Task: estimate the DFT-PBE result for the (211) surface of PtIn2 [I4/mcm].
Answer: work function 4.03 eV

Q: What does DFT-HSE06 give for spinel magnesium indium oxide [Fd-3m]?
A: The theoretical lowest direct bandgap is 3.54 eV.

Task: estimate the DFT-r2SCAN result for AuCu3-type UGe3.
Answer: theoretical energy band gap 0.00 eV
When it is measured, the band gap is 0 eV (a metal, no gap).

Task: estimate the r²SCAN+rVV10, against HSE06's band edges result for a P-on-S substitution (P_S) in K2Be3S4 [P-4m2].
Answer: acceptor ionization energy of the dopant 1.20 eV and ionization energy of the deepest defect level, measured from the nearer band edge 1.20 eV

Q: What does DFT-r2SCAN give for NbSiSb [Pnma]?
A: The mean atomic volume is 18.4 Å³/atom.

Q: What does DFT-PBE give for CsRh2Se2 [I4/mmm]?
A: The net magnetic moment μ is 0.20 Bohr magnetons per atom.

Q: What does r²SCAN+rVV10 give for Na5CaDy3Cl16 [P2] (remark: 4f levels left out)?
A: The theoretical energy band gap is 5.29 eV.

Task: estimate the DFT-r2SCAN result for RaNiSi(001) [P4/nmm] (spin-restricted).
Answer: surface formation energy 0.26 J/m2